According to DFT-r2SCAN, LaCu3 [Cmcm] has an energy of formation of -0.14 eV/atom.
According to r2SCAN+rVV10, Zn2NBr [Pna21] has an energy of formation of -0.52 eV/atom.
At the r2SCAN+rVV10 level, CrTiTe4 [C2/m] shows an energy of formation of -0.59 eV/atom.
At the DFT-r2SCAN level, SrAg8In4 [I4/mmm] shows an energy of formation of -0.11 eV/atom.
According to BEEF-vdW, GdCoGa2 [Cmmm] has an energy of formation of -0.49 eV/atom.
According to r2SCAN+rVV10, PbGe3Se4 [Pmn21] has an energy of formation of -0.31 eV/atom.
At the DFT (LDA) level, Ca2InPN4 [Pmn21] shows an energy of formation of -1.00 eV/atom.
At the DFT-HSE06 level, CdTiTeO6 [P312] shows an energy of formation of -1.77 eV/atom.
According to DFT-PBEsol, Ba2NiScPO3 [P4/nmm] has an energy of formation of -2.45 eV/atom.
At the DFT-r2SCAN level, TaFeB [P-62m] shows an energy of formation of -0.57 eV/atom.
According to DFT-r2SCAN, InZr7N8 [Fm-3m] has an energy of formation of -1.60 eV/atom.
At the DFT-r2SCAN level, Mo2NiB2 [Immm] shows an energy of formation of -0.51 eV/atom.
According to DFT-PBEsol, Zr3C [R-3m] has an energy of formation of -0.45 eV/atom.
According to DFT-HSE06, RbTaO3 [R-3] has an energy of formation of -2.69 eV/atom.
At the DFT-r2SCAN level, Ti5NbC4 [C2/m] shows an energy of formation of -0.80 eV/atom.
At the r2SCAN+rVV10 level, BaNd2S4 [Pnma] shows an energy of formation of -2.46 eV/atom.
Measurements on RuTe2 (pyrite type, Pa-3) find a formation enthalpy of -179 kJ/mol, or -0.618 eV/atom (298 K). At the DFT-r2SCAN level, orthorhombic RuTe2 (no spin) shows an energy of formation of -0.40 eV/atom.
According to DFT-HSE06, Li3Bi5(PO4)6 [P1] has an energy of formation of -2.06 eV/atom.
According to r2SCAN+rVV10, CdGaSbTe [I212121] has an energy of formation of -0.28 eV/atom.
According to DFT-r2SCAN, SrRu2O6 [P-31m] has an energy of formation of -1.67 eV/atom.
At the r2SCAN0 level, Ba24Sr11GaO36 [Pm] shows an energy of formation of -2.75 eV/atom.
At the HSEsol level, Ba15MnSn8Te24 [P1] shows an energy of formation of -1.33 eV/atom.
At the r2SCAN+rVV10 level, Pb3GeTe4 [P4/mmm] shows an energy of formation of -0.33 eV/atom.
At the DFT-r2SCAN level, NaBiTe2 [I41/amd] shows an energy of formation of -0.60 eV/atom.